Calculated properties

Q: What does r²SCAN ΔSCF give for an In atom (with a share of the trapped electrons; neighbours O at 2.22, 2.23 and 2.26 Å; H at 1.82 Å; nearest metal In at 2.84 Å; 1.82 Å from the defect) at an O vacancy holding one H (charge -1; as H on metal; the missing O was bonded to 4 In; nearest metals In at 1.9 Å, In at 2.0 Å, In at 2.5 Å, In at 2.7 Å and Ga at 3.6 Å) in low-density non-crystalline InGaZnO4 (mass density 5.53 g/cm³) (remark: not checked against measurements; a learned potential made the glass; metals trap two of the electrons, and in HSE06 such forms are almost never as stable as charge +1; includes a lasting rearrangement of the glass; without the cell's charged background, about 0.2 eV higher per unit of positive charge)?
A: The In 3d core-level binding energy shift relative to the In average in the defect-free film is -0.25 eV.